Simulation summary

At the r²SCAN+rVV10 level, a loss peak (mostly the antisymmetric deformation of CH3 bonded to Si) in the infrared difference spectrum (after less before, reacting groups only, field normal to the surface, 20 cm-1 line width) of the step O-SiMe3* + Al2Me6 → O-Al2Me5* + SiMe4 (earlier: SiMe3(NMe2) binds at O-H and loses NMe2 as HNMe2) on hydroxyl-covered (0001) face of alpha-Al2O3 with 15.3 bridged OH groups/nm² (1.4 nm² cell) (remark: not checked against measurements; the product may have lower forms) shows an infrared intensity lost (per cell, as that of one line of the same height) of 9.0 km/mol.